Simulation summary

Crystal & Symmetry & Case & Theory & Remark & Calculated VBM–CBM gap [eV] \\
\hline
triclinic CrSr2BaF8 & P-1 & - & HISS & - & 5.78 \\
Ta2NbW6Al3 & Immm & - & DFT-HSE06 & doubtful: it relaxed to a cell whose proportions differ from the given one's by over 8% & 0.00 \\
orthorhombic B3AlNP3 & Amm2 & - & DFT-HSE06 & - & 1.12 \\
tetragonal CuHfSc2 & P4/mmm & (110) surface plane, 8.9 Å thick layer & DFT-HSE06 & - & 0.00 \\
Y4P4TeSe3 & Cm & - & MGGAC & - & 0.00 \\
Mn2Hf3S8 & C2/m & - & GAM & - & 0.97 \\
Ta4Ru5Zn & P4/mmm & (110) surface, 8.9 Å film & HSE12 & - & 0.00 \\
ScNiGa2 & Cmcm & (010) surface, 18.9 Å film & DFT-HSE06 & - & 0.00 \\
Cs2ThI6 & P-3m1 & (10-10) surface, 14.5 Å film & DFT-PBEsol & - & 3.11 \\
monoclinic Al2PdPt8 & C2/m & (100) surface plane, 13.3 Å thick layer & DFT-PBEsol & - & 0.00 \\
Ca3MgIn4 & P4/mmm & - & HSEsol & - & 0.00 \\
monoclinic AlSc6N7 & C2/m & (001) surface plane, 13.8 Å thick layer & r2SCAN+D3(BJ) & - & 0.82 \\
V6GeAs & Pm-3 & - & DFT (LDA) & - & 0.00 \\
triclinic Zn4CdMgS2Se4 & P1 & - & r2SCAN-L & - & 1.72 \\
orthorhombic ZnSr2AsSb & Cmc21 & - & DFT-HSE06 & - & 0.73 \\
tetragonal MgRb2Cl2Br2 & I4/mmm & (100) surface plane, 12.5 Å thick layer & DFT-HSE06 & - & 4.89 \\